DFT results

- monoclinic La3Ni2Au2 [C2/m]: AM05 calculated electronic band gap 0.00 eV